crystal, system, method, remark, result
bare m-HfO2(-111) surface, "surface Hf atom (bonded to 6 O, and to O of the adsorbate; 1.4 Å below the adsorbate-free surface's top heavy atom; one of 2 alike) beside reacted acetic acid (split into C2H3O2 (on Hf) and H (on O)), adsorbed at an areal density of 0.76/nm²", r2SCAN ΔSCF on r2SCAN+rVV10 geometries, "its lab check passed, but had no case like this; other products may be lower; less sure for a transition metal in a compound", core-level Hf 4f7/2 binding-energy shift (relative to the substrate's own line) -0.01 eV; initial-state part of the Hf 4f7/2 shift (relative to the substrate's own line) -0.10 eV; final-state (screening) part of the Hf 4f7/2 shift (relative to the substrate's own line) 0.09 eV
α-cristobalite SiO2(101) with 4.9 Q³ silanols/nm², "Hf atom (in a molecule with no bond to the surface; bonded to 4 N) of intact adsorbed Hf(NEt2)4, adsorbed at an areal density of 0.61/nm²", HSE06 ΔSCF on r2SCAN+rVV10 geometries, "not checked against measurements; at best metastable, as a reacted form is lower; less sure for a transition metal in a compound", core-level Hf 4f7/2 binding-energy shift (relative to Hf bonded to 4 N in gaseous Hf(NEt2)4) 0.61 eV
"Si(100)(2×1) with 0.5 ML OH and 0.5 ML H paired on each dimer, with OH confined to one side of the row", "Hf atom (in C6H16HfN2; bonded to 2 N, and to 2 O of the surface) of the adsorbed product of the step O-H* + O-Hf(NEtMe)3* → (O)2Hf(NEtMe)2* + HNEtMe (earlier: Hf(NEtMe)4 binds at O-H and loses NEtMe as HNEtMe), adsorbed at an areal density of 0.85/nm²", r2SCAN ΔSCF on r2SCAN+rVV10 geometries, "not checked against measurements; the product may have lower forms; less sure, as electrons probably drifted into a level that the hole pulls down; less sure for a transition metal in a compound", core-level Hf 4f7/2 binding-energy shift (relative to Hf bonded to 4 N in gaseous Hf(NEtMe)4) 0.12 eV; final-state (screening) part of the Hf 4f7/2 shift (relative to Hf bonded to 4 N in gaseous Hf(NEtMe)4) -0.96 eV